DFT results

Heusler TiCo2Sn, zinc substituting for tin (Zn_{Sn}), 1/8 substitution by DFT (PBEsol) -> density of states within about 0.4 eV of the Fermi level 0.574 states/eV per atom, spin polarisation near the Fermi level 12.26 %, net spin moment of the cell 13.96 μB, largest spin moment on one atom 0.943 μB
ReSTe (F-43m), (0 0 1) surface, 15.0 Å thin film by r²SCAN+SOC (remark: doubtful: it includes the strain energy of another functional's geometry) -> surface energy 0.53 J/m²
hexagonal niobium diboride, zirconium substituting for niobium (Zr_{Nb}), 1/8 substitution by AM05 -> substitution energy -0.80 eV
ε-hafnium dihydride (I4/mmm), (1 0 0) surface, 8.7 Å thin film by PBE+SOC -> density of states within about 0.2 eV of the Fermi level 0.359 states/eV per atom
AuGaAl (I-4m2), neutral gold on the gallium site (Au_{Ga}), 24-atom supercell at +4.5% equibiaxial strain parallel to (001), pure elements as reservoirs by PET-OMAD-S (machine-learned potential) -> formation energy 0.22 eV
HfSnO4 (Cmmm), nitrogen substituting for oxygen (N_{O}) (next to 1 Hf and 2 Sn), 1/16 substitution by DFT (PBEsol) -> lattice constant a 6.809 Å, lattice constant b 6.889 Å, lattice constant c 3.199 Å, mean distance from the doped site to its 3 nearest neighbours 2.128 Å, change in volume per atom 1.089 %
HfZr3O8 (P1) by r2SCAN meta-GGA -> mean electron effective mass 1.46 electron masses
NiCuAl4 (P3m1) by r2SCAN meta-GGA -> density of states within about 0.4 eV of the Fermi level 0.349 states/eV per atom